Simulation summary

## hydroxyl-covered (0001) face of alpha-Al2O3 with 15.3 bridged OH groups/nm², band of the O-H stretch of OH bonded to two Al (the higher in wavenumber of 2 such; 2 modes per cell) at the reacting site before the step O-H* + O-HfCl3* → (O)2HfCl2* + HCl (earlier: HfCl4 binds at O-H and loses Cl as HCl), A_cell = 1.4 nm²
r2SCAN+rVV10 results
remark: not checked against measurements
infrared intensity (per cell, field normal to the surface): 30 km/mol

## non-crystalline In-Ga oxide of metal composition In:Ga = 3:1, O atom (of those within 4 Å) whose 1s level changes most at an O vacancy (charge 0)
LAK with a full core hole on r2SCAN geometries results
remark: such values missed their lab check; a learned potential made the glass; some sites may ionize in a larger cell; some sites aren't minima in HSE06; some sites include a lasting rearrangement of the glass
shift of the centroid of the O K-edge absorption (relative to the same atom without the defect, mean over 14 sites): 0.00 eV
shift of the centroid of the O K-edge absorption (relative to the same atom without the defect, lowest of 14 sites): -0.33 eV
shift of the centroid of the O K-edge absorption (relative to the same atom without the defect, highest of 14 sites): 0.36 eV
scatter (1σ) of the shift of the centroid of the O K-edge absorption (over 14 sites): 0.18 eV
shift of the centroid of the O K-edge absorption (relative to the same atom without the defect, mean over the 5 sites where it's bonded to 2 In and 1 Ga): 0.06 eV
shift of the centroid of the O K-edge absorption (relative to the same atom without the defect, mean over the 4 sites where it's bonded to 3 In): 0.01 eV

## otherwise H-covered Si(001)-2×1 with unrebonded SB steps, reaction Si2H5* + H* → SiH2* + SiH4(g) (elimination from an adsorbed fragment; the group's SiH3 leaves with the other site's H) at two neighbouring atoms of a step's edge (Si-Si2H5 and Si-H), 4.73 nm² cell
HSE06-D3(BJ)//r2SCAN+rVV10 results
remark: not checked against measurements
activation barrier: 2.63 eV
reverse barrier (from the adsorbed products): 0.20 eV

## cubic BAs, Mo-on-B substitution (MoB), chemical potentials referenced to the elemental phases
rev-vdW-DF2 with HSE06 band edges results
remark: not checked against measurements
formation energy with Fermi level in mid gap: 4.71 eV
most stable charge with Fermi level in mid gap: 0.00 e

## the reaction Ti(NH2)Cl2* → Ti(NH)Cl2* + H* on N/Ti-terminated TiN(100)
RPBE//rev-vdW-DF2 results
activation barrier from the adsorbed reactant: 1.01 eV

## SiI4 adsorbed on the clean Ru(0001) surface, coverage 0.99 per nm², reacted: split into Si (on Ru) and 4 × I (on Ru), 4 I-Si bonds opened
r2SCAN+rVV10 results
net Bader charge on the adsorbate's original atoms: -0.28 e
work function change on adsorption: -0.85 eV

## one Co atom on free-standing monolayer 1T-HfSe2 with one Se vacancy in the upper face
HSE06+rVV10 on r2SCAN+rVV10 geometries results
remark: the same calculation in r2SCAN+rVV10 missed its lab check
binding energy (at its deepest site, against the free atom, positive if bound): 3.05 eV
energy relative to the free atom (at the transition state for passing through): -2.18 eV
energy relative to an adatom on the pristine sheet (at its deepest site): -0.41 eV
energy relative to an adatom on the pristine sheet (at the transition state for passing through): 0.46 eV

## alpha-quartz SiO2, Pb-on-Si substitution (PbSi), most stable configuration of each charge state
DD-r2SCAN results
remark: a doubtful state; not checked against measurements
transition level above valence band (-1/-2): 6.73 eV
pressure coefficient of the transition level's height above the valence band (-1/-2): 9 meV/GPa
pressure coefficient of the transition level's depth below the conduction band (-1/-2): 120 meV/GPa

## neutral Ru atom interacting with a neutral Tl atom in vacuum, lowest electronic state found, unrestricted calculation
scalar-relativistic r2SCAN results
net number of unpaired spins (0.4 Å apart): 3
net number of unpaired spins (0.45 Å apart): 3
net number of unpaired spins (0.5 Å apart): 1
net number of unpaired spins (0.6 Å apart): 1
net number of unpaired spins (0.7 Å apart): 1
net number of unpaired spins (0.8 Å apart): 1

## polar orthorhombic ZrO2 (space group 29) with cation-site Nd at 6.25% and compensating O vacancies on 1.56% of the O sublattice, (111) film, 0% biaxial strain, one Zr30Nd2O63 SQS
r2SCAN+rVV10 results
effective coordination number of Nd: 6.5
mean bond length of Nd: 2.351 Å
effective coordination number of Zr: 6.6
mean bond length of Zr: 2.144 Å
effective coordination number of O: 3.3
mean bond length of O: 2.149 Å

## RuAl intermetallic (Pm-3m, #221), free-standing (110) slab, 1.05 nm thick,, 5-atomic-layer slab, ordered Cl adsorption on the top side at a coverage of 7.9 × 10¹⁴ atoms/cm²
DFT (r2SCAN) results
remark: magnetic here, unlike the bulk, perhaps spuriously; functionals differ widely on its moments
largest atomic magnetic moment: 0.48 μB
lowest atomic magnetic moment (negative if opposed to the largest): -0.02 μB
net sum of the atomic magnetic moments (per 11-atom cell): 0.93 μB

## Ruddlesden-Popper Sr4Ti3O10, (001) film at -2% biaxial strain, space group Cmce, the ideal Ruddlesden-Popper cell's axes a ≤ b, single domain at 0 K and fixed strain
r2SCAN+rVV10 with PBEsol's Born charges and ε∞ results
remark: this method missed its lab check
mean static permittivity: 70.1
static permittivity normal to the film: 51.0
static permittivity along a: 79.7
static permittivity along b: 79.7
static permittivity along c: 51.0